crystal  space group  theory  result
Ir7NiSn3Ge  Cm  r2SCAN  density 16.43 g/cm³; mean distance to the nearest neighbour 2.628 Å; lattice constant a 12.24 Å; lattice constant b 4.019 Å; lattice constant c 8.608 Å; β of the conventional cell 118.9 °
Fe4Co4Pt  Imm2  PBEsol  density 10.58 g/cm³; mean distance to the nearest neighbour 2.467 Å; lattice constant a 3.507 Å; lattice constant b 7.634 Å; lattice constant c 7.671 Å; mean distance from Co to its 12 nearest neighbours 2.519 Å
Ba4Li3AgHf2S10  P1  PBEsol  density 4.947 g/cm³; mean distance to the nearest neighbour 2.540 Å; lattice constant a 7.041 Å; lattice constant b 7.919 Å; lattice constant c 8.978 Å; mean distance from Li to its 4 nearest neighbours 2.391 Å
Sn3Si2GeN8  Cm  HSE06  density 6.519 g/cm³; mean distance to the nearest neighbour 1.907 Å; lattice constant a 10.33 Å; lattice constant b 6.035 Å; lattice constant c 5.969 Å; β of the conventional cell 125.2 °
LaAuCuPt  Cmc21  r2SCAN  density 12.25 g/cm³; mean distance to the nearest neighbour 2.685 Å; lattice constant a 4.380 Å; lattice constant b 10.75 Å; lattice constant c 6.847 Å; mean distance from Cu to its 5 nearest neighbours 2.637 Å
MgPt4NiPd3  Fmm2  PBEsol  density 15.18 g/cm³; mean distance to the nearest neighbour 2.677 Å; lattice constant a 3.818 Å; lattice constant b 11.54 Å; lattice constant c 11.74 Å; mean distance from Pd to its 12 nearest neighbours 2.734 Å
AgHg2AlS4  Ama2  HSE06  density 5.754 g/cm³; mean distance to the nearest neighbour 2.383 Å; lattice constant a 7.887 Å; lattice constant b 7.968 Å; lattice constant c 12.20 Å; mean distance from Hg to its 4 nearest neighbours 2.583 Å
Ti6Fe4AlIn  I4/mmm  r2SCAN  density 6.252 g/cm³; mean distance to the nearest neighbour 2.594 Å; lattice constant a 4.098 Å; lattice constant c 20.63 Å; mean distance from Al to its 12 nearest neighbours 2.957 Å; mean distance from In to its 12 nearest neighbours 2.957 Å
TaNbW2Mo4  P2/m  r2SCAN  density 13.14 g/cm³; mean distance to the nearest neighbour 2.753 Å; lattice constant a 2.767 Å; lattice constant b 8.982 Å; lattice constant c 5.295 Å; β of the conventional cell 99.85 °
Mn2Rh2CoIrSi2  P-4m2  r2SCAN  density 10.15 g/cm³; mean distance to the nearest neighbour 2.528 Å; mean distance from Co to its 8 nearest neighbours 2.520 Å; mean distance from Ir to its 8 nearest neighbours 2.578 Å
Bi4SiGeO10  Cm  r2SCAN  density 7.933 g/cm³; mean distance to the nearest neighbour 1.921 Å; lattice constant a 5.507 Å; lattice constant b 15.48 Å; lattice constant c 5.386 Å; β of the conventional cell 90.09 °
Ag6ZrSnSe8  Amm2  r2SCAN  density 5.658 g/cm³; mean distance to the nearest neighbour 2.579 Å; lattice constant a 8.500 Å; lattice constant b 8.541 Å; lattice constant c 12.04 Å; mean distance from Sn to its 4 nearest neighbours 2.564 Å
Cs3K3TeS2Se3  R3  r2SCAN  density 3.226 g/cm³; mean distance to the nearest neighbour 2.904 Å; lattice constant a 9.293 Å; lattice constant c 19.51 Å; mean distance from Te to its nearest neighbour 2.592 Å; mean distance from S to its nearest neighbour 2.282 Å
Y8Cu5AuZn2  I4/mmm  r2SCAN  density 6.539 g/cm³; mean distance to the nearest neighbour 3.011 Å; lattice constant a 4.958 Å; lattice constant c 28.04 Å; mean distance from Au to its 8 nearest neighbours 3.049 Å; mean distance from Cu to its 8 nearest neighbours 3.020 Å
Ba2Zn4Si3GeO14  Pm  r2SCAN  density 4.428 g/cm³; mean distance to the nearest neighbour 1.783 Å; lattice constant a 7.613 Å; lattice constant b 6.646 Å; lattice constant c 7.654 Å; β of the conventional cell 117.4 °
MgSc7Rh2Ag6  I4mm  r2SCAN  density 6.574 g/cm³; mean distance to the nearest neighbour 2.864 Å; mean distance from Sc to its 14 nearest neighbours 3.105 Å; mean distance from Mg to its 14 nearest neighbours 3.048 Å